DFT results

Si(100)-(2×1) with two F atoms per dimer, one at each end, surface Si atom (bonded to F, and to 2 F and N of the adsorbate; 0.4 Å below the adsorbate-free surface's top heavy atom) beside reacted NF3 (split into N (on Si) and 3 × F (on Si)), coverage 0.85 per nm² / r²SCAN+rVV10 (remark: other products may be lower) / bond length Si-F 1.58 Å / shortest bond length Si-F (to the adsorbate) 1.56 Å / longest bond length Si-F (to the adsorbate) 1.58 Å / bond length Si-N (to the adsorbate) 1.71 Å